DFT results

With ωB97X-D3(BJ), we obtain for the transition state of the gas-phase protolysis TiCpCl3 + HCOOH → Ti(HCOO)CpCl2 + HCl (singlet path) a distance between the H and Cl atoms of the bond being made of 1.39 angstrom and a Mayer bond order of the developing hydrogen–chlorine bond of 0.74.